formula  system  theory  remark  segregation energy at the most stable site, relative to the most stable site in bulk Mo (negative = bound) [eV]
carbon in the core of the Σ = 19 (116)[1-10] symmetric tilt CSL boundary in bcc molybdenum  solute coverage 1.63 atoms/nm²  RPBE  the same calculation in r2SCAN missed its lab check  -2.24